Computed values

According to r2SCAN, In2AsSe (space group P4/mmm) has a calculated band gap of 0.00 eV.